{"formula": "WPt12Sn3", "sg": "P4/mmm", "xc": "r²SCAN", "D(EF) [per eV per atom]": 0.39}
{"formula": "Sc5Zn4Ga", "sg": "P4/mmm", "xc": "r²SCAN", "D(EF) [per eV per atom]": 0.70}
{"formula": "Ba3MgPt2O9", "sg": "P-3m1", "xc": "r²SCAN", "D(EF) [per eV per atom]": 0.45}
{"formula": "Nb3Mn3Ge2Si", "sg": "P-62m", "xc": "r²SCAN", "D(EF) [per eV per atom]": 0.50}
{"formula": "AgSnTe2", "sg": "R-3m", "xc": "r²SCAN+rVV10", "D(EF) [per eV per atom]": 0.22}
{"formula": "Sc3Zr2S8", "sg": "C2/m", "xc": "r²SCAN", "D(EF) [per eV per atom]": 0.22}
{"formula": "Hf6RhIn2", "sg": "P-62m", "xc": "r²SCAN", "D(EF) [per eV per atom]": 0.96}
{"formula": "Sc8CuAg2", "sg": "C2/m", "xc": "r²SCAN", "D(EF) [per eV per atom]": 0.73}
{"formula": "Pd6Cu5In", "sg": "Cmmm", "xc": "r²SCAN", "D(EF) [per eV per atom]": 0.21}
{"formula": "Ni4Cu3In", "sg": "Pmma", "xc": "r²SCAN", "D(EF) [per eV per atom]": 0.59}
{"formula": "AgZn4Ga5", "sg": "C2/m", "xc": "r²SCAN", "D(EF) [per eV per atom]": 0.32}
{"formula": "Sc12Ni6Pd", "sg": "Im-3", "xc": "r²SCAN", "D(EF) [per eV per atom]": 0.90}